First-principles data

Si2H6 adsorbed on Ni/Si-terminated NiSi(111) precovered with 2.6 PF3 per nm², 1.16 nm² cell; RPBE//rev-vdW-DF2 (remark: the same calculation in rev-vdW-DF2 missed its lab check on clean surfaces); adsorption energy ΔE_ads (exothermic negative): 0.35 eV